With DFT (r2SCAN), we obtain for cubic Cs₂PdH₆ in Fm-3m, no. 225 a hole conductivity effective mass (directional harmonic mean) of 2.084 m_e.

Calculations on cubic LiScC in F-43m, no. 216 with TASK yield a hole conductivity effective mass (directional harmonic mean) of 1.058 m_e.

With DFT (r2SCAN), we obtain for tetragonal MgLi₂SiSe₄ in I-42m, no. 121 a hole conductivity effective mass (directional harmonic mean) of 1.234 m_e.

Calculations on Li2Ga2SeTe3 in C2 with vdW-DF-cx yield a hole conductivity effective mass (directional harmonic mean) of 0.356 m_e.

Calculations on cubic K₄AuCl₃ in Pm-3m, no. 221 with r2SCAN+SOC yield a hole conductivity effective mass (directional harmonic mean) of 3.537 m_e.

Calculations on BePbZn2S4 in I-42m with DFT (LDA) yield a hole conductivity effective mass (directional harmonic mean) of 0.489 m_e.

With DFT (r2SCAN), we obtain for rhombohedral SrCaBiI in R3m, no. 160 a hole conductivity effective mass (directional harmonic mean) of 0.447 m_e.

Calculations on monoclinic InGaTe₂S in Cm, no. 8 with PBEsol+D3(BJ) (remark: doubtful: the gap is so narrow that the bands may be inverted) yield a hole conductivity effective mass (directional harmonic mean) of 0.381 m_e.

With DFT (r2SCAN), we obtain for SrPbSn2O6 in Imm2 a hole conductivity effective mass (directional harmonic mean) of 1.771 m_e.

With DFT (r2SCAN), we obtain for MgHg2Zn2S5 in I-4m2 a hole conductivity effective mass (directional harmonic mean) of 0.420 m_e.

Calculations on rhombohedral AlGaSSe₂ in R3m, no. 160 with rVV10 (remark: doubtful) yield a hole conductivity effective mass (directional harmonic mean) of 0.442 m_e.

With DFT (r2SCAN), we obtain for LiGaSbH in P3m1 a hole conductivity effective mass (directional harmonic mean) of 0.171 m_e.